Computed values

1. TiBi2O5 in Cmc2_1: r²SCAN single-crystal elastic constant C11 89.2 GPa, single-crystal elastic constant C12 43.2 GPa, single-crystal elastic constant C13 8.5 GPa, single-crystal elastic constant C22 99.1 GPa, single-crystal elastic constant C23 -3.6 GPa, single-crystal elastic constant C33 83.4 GPa
2. Nb3SbP6O24 in R3: r²SCAN (remark: signs depend on the cell's orientation) linear EO (Pockels) coefficient r33 -3.73 pm/V, linear EO (Pockels) coefficient r22 1.66 pm/V, linear EO (Pockels) coefficient r41 -1.04 pm/V, linear EO (Pockels) coefficient r11 0.35 pm/V, linear EO (Pockels) coefficient r13 -0.27 pm/V, linear EO (Pockels) coefficient r51 0.05 pm/V
3. GdRbSe2 in R-3m, at 600 kelvin: r²SCAN+rVV10 median free path of the heat carriers 8.4 nm, median phonon group velocity (heat-carrying modes) 1.7 km s⁻¹, median lifetime of heat-carrying phonons 4.8 ps
4. 4H(a)-TaSe2: r²SCAN+rVV10 phonon contribution to the Helmholtz free energy (T = 50 K) 30 meV per atom, phonon contribution to the Helmholtz free energy (T = 100 K) 26 meV per atom, phonon contribution to the Helmholtz free energy (T = 200 K) 7 meV per atom, phonon contribution to the Helmholtz free energy (T = 298 K) -24 meV per atom, phonon contribution to the Helmholtz free energy (T = 600 K) -160 meV per atom, phonon contribution to the Helmholtz free energy (T = 1000 K) -399 meV per atom
5. InAl3As4 in P-43m: r²SCAN (remark: signs depend on the cell's orientation) piezoelectric strain coefficient d14 -1.2 pC/N
6. β-Al3Y: r²SCAN Δa/a0 in percent at a ΔV/V0 of 1% 0.40, percent expansion of the c axis for 1% volume expansion 0.21
7. LiP in P2_1/c: r²SCAN specific isochoric heat capacity cv at T = 298 K 1.14 kJ/(kg K)
8. PdS2 in C2/m, holes: HSE06 + SOC Seebeck coefficient S at T = 600 K and doping concentration 1e+18 cm⁻³ 594 μV K⁻¹, Seebeck coefficient S at T = 600 K and doping concentration 1e+19 cm⁻³ 400 μV K⁻¹, Seebeck coefficient S at T = 600 K and doping concentration 1e+20 cm⁻³ 212 μV K⁻¹, Seebeck coefficient S at T = 600 K and doping concentration 1e+21 cm⁻³ 65 μV K⁻¹
9. Tm2BaO4 in Pnma, at 300 kelvin: r²SCAN median group velocity vg of the heat carriers in the most thermally resistive direction 2.1 km s⁻¹, median relaxation time τ of the heat carriers in the most thermally resistive direction 27 ps
10. WGa2MnO8 in Cmmm: r²SCAN+U phonon contribution to the Helmholtz free energy (T = 50 K) 74 meV per atom, phonon contribution to the Helmholtz free energy (T = 100 K) 73 meV per atom, phonon contribution to the Helmholtz free energy (T = 200 K) 66 meV per atom, phonon contribution to the Helmholtz free energy (T = 298 K) 52 meV per atom, phonon contribution to the Helmholtz free energy (T = 600 K) -25 meV per atom, phonon contribution to the Helmholtz free energy (T = 1000 K) -182 meV per atom
11. BiBaBO4 in P2_1/m: r²SCAN phonon contribution to the Helmholtz free energy (T = 50 K) 73 meV per atom, phonon contribution to the Helmholtz free energy (T = 100 K) 70 meV per atom, phonon contribution to the Helmholtz free energy (T = 200 K) 58 meV per atom, phonon contribution to the Helmholtz free energy (T = 298 K) 38 meV per atom, phonon contribution to the Helmholtz free energy (T = 600 K) -55 meV per atom, phonon contribution to the Helmholtz free energy (T = 1000 K) -233 meV per atom
12. CaNi2Ge2 in I4/mmm: r²SCAN superconducting gap parameter Δ 0.057 meV, London magnetic penetration depth 44 nm, coherence length 1400 nm, renormalized Sommerfeld coefficient γ0(1 + λep) 9.8 mJ/(K² mol of formula units), spin-summed Fermi-level DOS 0.58 per eV per atom, ωp 5.3 eV